Calculated properties

[r2SCAN+rVV10 with HSE06 band edges] rhombohedral LaCuO2(01-12) on monoclinic Ga2O3(100): ΔE_v (LaCuO2 relative to Ga2O3) = 1.68 eV, ΔE_c (LaCuO2 relative to Ga2O3) = 1.33 eV
[r2SCAN+rVV10 with HSE06 band edges] rhombohedral Ca2PI(0001) on trigonal SnS2(0001): ΔE_v (Ca2PI relative to SnS2) = 1.71 eV, ΔE_c (Ca2PI relative to SnS2) = 1.76 eV
[r2SCAN+rVV10] P-3m1 Mg3Sb2(0001) on P21/m Y2S3(10-1): ideal work of separation (W_sep) = 0.66 J/m², shortest film–substrate distance = 2.47 angstrom, interfacial dipole = 0.30 eV
[r2SCAN+rVV10 with HSE06 band edges] vertical PtSeTe/PtSSe heterostructure of monolayers: ΔE_c (PtSeTe relative to PtSSe) = 0.080 eV
[HSE] B in place of Si at the interface of NiSi2(001) on Si(001), 1.69×10¹⁴ per cm² (remark: a nearly equal site gives another shift; an idealized interface; the same calculation in r2SCAN failed its lab check): dopant-induced shift of the electron Schottky barrier = 0.39 eV
[r2SCAN+rVV10 with HSE06 band edges] cubic ZnS(110) covered by orthorhombic Ni3B(011) (remark: this method failed a lab check: a barrier's change between two metals on one substrate): n-SBH = 1.55 eV, p-SBH = 1.86 eV
[r2SCAN+rVV10 with HSE06 band edges] CsCl-type TlCl(100) covered by α-Pt2Si(112) (remark: this method failed a lab check: a barrier's change between two metals on one substrate): n-SBH = 1.28 eV, p-SBH = 0.98 eV
[r2SCAN+rVV10 with HSE06 band edges] Al-ended γ-LiAlO2-type LiAlO2(101) covered by Tl(0001): n-SBH = 2.77 eV